Simulation summary

BSE on r2SCAN predicts that Ba2TiOF6 (Cc) (element: O) has a BSE core-exciton binding energy of the first O K-edge peak of 4.3 eV and an oxygen K-edge XANES linear dichroic signal of 4.22 Mb.
BSE on r2SCAN predicts that Rb2Li2GeO4 (No. 2) (element: O, site: O2) has a BSE core-exciton binding energy of the first O K-edge peak of 1.9 eV and an oxygen K-edge XANES linear dichroic signal of 4.22 Mb.
BSE on r2SCAN gives monazite-type bismuth phosphate (element: O, site: O3) a BSE core-exciton binding energy of the first O K-edge peak of 0.4 eV and an oxygen K-edge XANES linear dichroic signal of 2.74 Mb.
BSE on r2SCAN gives ramsdellite titanium dioxide (No. 62) (element: O, site: O2) a BSE core-exciton binding energy of the first O K-edge peak of 1.0 eV and an oxygen K-edge XANES linear dichroic signal of 2.91 Mb.
BSE on r2SCAN predicts that DySnO3Cl (No. 12) (element: O, site: O3) has a BSE core-exciton binding energy of the first O K-edge peak of 0.4 eV and an oxygen K-edge XANES linear dichroic signal of 3.57 Mb.
BSE on r2SCAN predicts that gurimite (barium orthovanadate) (element: O, site: O1) has a BSE core-exciton binding energy of the first O K-edge peak of 2.9 eV and an oxygen K-edge XANES linear dichroic signal of 3.44 Mb.